Calculations on the gas-phase ion-pair formation e⁻ + AlH2(iPr) → AlH2⁻ + iPr⁺ + e⁻ with PBE0-D3(BJ)//ωB97X-D3(BJ) (remark: not checked against measurements) yield a thermodynamic energy threshold E_thr at 0 K of 9.20 eV.
Calculations on the Zr(O)H⁺ + H + 2e⁻ channel in electron ionization of gaseous Zr(O)H2 with PBE0-D3(BJ)//ωB97X-D3(BJ) (remark: not checked against measurements) yield a thermodynamic energy threshold E_thr at 0 K of 9.88 eV.
Calculations on electron-impact ion-pair formation from gas-phase ZnCl(NiPr2) yielding ZnCl⁻ and rearranged NiPr2⁺ with ωB97M-V//ωB97X-D3(BJ) (remark: not checked against measurements) yield a thermodynamic energy threshold E_thr at 0 K of 5.96 eV.
Calculations on the gas-phase dissociative electron attachment e⁻ + ZrCpCl3 → ZrCl3⁻ + Cp with r²SCAN-D4//ωB97X-D3(BJ) (remark: not checked against measurements; a ground state's spin is unsure) yield a thermodynamic energy threshold E_thr at 0 K of 2.75 eV.
Calculations on the gas-phase dissociative ionization e⁻ + ZnMe2(NCMe) → ZnMe2⁺ + MeCN + 2 e⁻ (NCMe: acetonitrile) with ωB97M-V//ωB97X-D3(BJ) (remark: not checked against measurements) yield a thermodynamic energy threshold E_thr at 0 K of 9.19 eV.
Calculations on the gas-phase dissociative electron attachment e⁻ + BCl3(NMe3) → BCl2(NMe3)⁻ (as loosely held pieces) + Cl with PBE0-D3(BJ)//ωB97X-D3(BJ) (remark: not checked against measurements) yield a thermodynamic energy threshold E_thr at 0 K of 4.91 eV.
Calculations on the gas-phase dissociative ionization e⁻ + IrH(chd) → Ir(chd)⁺ + H + 2 e⁻ (chd: 1,3-cyclohexadiene) with ωB97M-V//ωB97X-D3(BJ) (remark: not checked against measurements) yield a thermodynamic energy threshold E_thr at 0 K of 9.79 eV.
Calculations on the gas-phase dissociative ionization e⁻ + AlMe(CF3) → AlMe⁺ + CF3 + 2 e⁻ with ωB97M-V//ωB97X-D3(BJ) (remark: not checked against measurements) yield a thermodynamic energy threshold E_thr at 0 K of 9.54 eV.